Simulation summary

compound, symmetry, system, functional, remark, result, experimental value
Ag2CdCl6Sn, "R3, #146", -, MACE-MPA-0 (machine-learned potential), without LO-TO splitting, top optical phonon 240 cm-1, -
CuZnZr, "P-6m2, #187", -, GGA-PBEsol, -, "resistivity times mean free path, ρλ (along c) 5.367 10⁻¹⁶ Ω m²", -
HfRhPtPd, Pmmm, -, PBEsol+DMFT, -, largest lasting moment of a d shell in the paramagnet 0.127 μB; largest instantaneous moment of a d shell 1.203 μB; mass enhancement of the quasiparticles 1.085, -
Ag2BeBr2I2, "Fmm2, #42", -, r²SCAN, -, mean electronic relative permittivity 3.835; long-wavelength refractive index (mean over directions) 1.958, -
ordered Sn0.5Ge0.5O2, "I-4m2, #119", +2% biaxial strain in the (001) plane, SCAN+rVV10, -, volume 12.2 Å³/atom, -
AsGa4In2N3Sb2, "P1, #1", -, r²SCAN, -, density 6.187 g/cm³; mean distance to the nearest neighbour 2.152 Å; lattice constant a 6.469 Å; lattice constant b 6.606 Å; lattice constant c 6.625 Å; mean distance from As to its 4 nearest neighbours 2.493 Å, -
GaNSc3, "Pm-3m, #221", -, GGA-PBEsol, -, volume 16.3 Å³/atom, -
LuO4Ta, "P2/c, #13", +2.4% uniaxial strain along [010], DD-RSH-CAM, "doubtful: the step to a band edge, which was taken from another method's bands, may not hold here", calculated band gap 7.32 eV, -
BeS, "P4_2/mnm, #136", "+1% uniaxial strain along [001], other dimensions held", HSE, -, calculated band gap 4.37 eV, unstrained BeS (F-43m): band gap = 5.5 eV
AlGa2N3, "Imm2, #44", +1% biaxial strain in the (001) plane, mBEEF, -, volume 11.1 Å³/atom, -
Br2Cl4PdSe2, "P-1, #2", -, HISS+SOC, -, calculated smallest direct gap 3.408 eV, -
Sc3S2, R-3m, +1.2% uniaxial strain along [0001], GGA-PBEsol, -, volume 19.0 Å³/atom, -